{"compound": "ZrSn3Se6Te2", "space_group": "P1", "method": "r2SCAN+D3(BJ)", "remark": "doubtful: it includes the strain energy of another functional's geometry", "energy of mixing from Zr2Se3Te and Sn2Se3Te in the Cc structure [meV/atom]": 43.70}